At the PBEsol (partly with r2SCAN force constants) + T-matrix and Boltzmann transport level, N in an interstitial position in B4 zinc monoxide (1 × 10^20 defects per cm^3, each with charge +1 and 2 unpaired electrons, no phonon scattering by free carriers) (remark: the same calculation in r2SCAN missed its lab check on dopants that give free carriers; the defect's scattering is probably a little low; leaves out scattering by the defect's spin or reorientation; from a small supercell, whose images affect the defect strongly) shows an average phonon-defect scattering rate at 1.5 THz of 1.9 ns⁻¹, an average phonon-defect scattering rate at 2 THz of 11 ns⁻¹, an average phonon-defect scattering rate at 3 THz of 48 ns⁻¹ and an average phonon-defect scattering rate at 4 THz of 42 ns⁻¹. According to r2SCAN + T-matrix and Boltzmann transport, substitutional Sb on the In site in ZnInGaO4 (IGZO) (space group No. 160) (ordered model, q = +2, n_def = 1×10²⁰ cm⁻³, without phonon-carrier scattering) (remark: this method missed its lab check on dopants that give free carriers; the defect's scattering is probably a little low; the real, disordered material conducts heat much less well) has an average phonon-defect scattering rate at 0.5 THz of 0.015 ns⁻¹, an average phonon-defect scattering rate at 1 THz of 0.20 ns⁻¹, an average phonon-defect scattering rate at 1.5 THz of 0.95 ns⁻¹ and an average phonon-defect scattering rate at 2 THz of 3.0 ns⁻¹. At the HSE06 (partly with r2SCAN force constants) + T-matrix and Boltzmann transport level, substitutional S on the O site in β-gallium sesquioxide (off-site S on a threefold O site with two octahedral Ga neighbors, q = +2, 1×10²⁰ cm⁻³ defects, no phonon scattering by free carriers) (remark: the same calculation in r2SCAN missed its lab check on dopants that give free carriers; the defect's scattering is probably a little low; the longest shear waves are probably too slow) shows an average phonon-defect scattering rate at 1 THz of 0.88 ns⁻¹. According to PBEsol (partly with r2SCAN force constants) + T-matrix and Boltzmann transport, interstitial P in wurtzite GaN (space group P63mc) (neutral, 1 unpaired electron, 1e20 defects/cm³) (remark: the same calculation in r2SCAN missed its lab check; leaves out scattering by the defect's spin or reorientation; from a small supercell, whose images affect the defect strongly) has an average phonon-defect scattering rate at 1 THz of 0.24 ns⁻¹, an average phonon-defect scattering rate at 1.5 THz of 1.5 ns⁻¹, an average phonon-defect scattering rate at 2 THz of 6.8 ns⁻¹, an average phonon-defect scattering rate at 3 THz of 130 ns⁻¹, an average phonon-defect scattering rate at 4 THz of 110 ns⁻¹ and an average phonon-defect scattering rate at 6 THz of 85 ns⁻¹.